Q: What does r2SCAN ΔSCF on r2SCAN+rVV10 geometries give for a surface Hf atom (bonded to 6 O, and to F of the adsorbate; 1.6 Å below the adsorbate-free surface's top heavy atom) beside reacted F2 (split into F (on N) and F (on Hf)) on aminated monoclinic HfO2(001), with 3.8 bridging NH2 and 3.8 bridging OH per nm² (coverage 0.95 per nm²) (remark: its lab check passed, but had no case like this; the surface is metastable, as it has a lower form; other products may be lower; less sure for a transition metal in a compound)?
A: The Hf 4f7/2 CLS relative to the substrate component is 0.22 eV, the initial-state contribution to the Hf 4f7/2 core-level shift relative to the substrate peak is 0.02 eV and the final-state term of ΔE$_{B}$(Hf 4f7/2) relative to the substrate peak is 0.20 eV.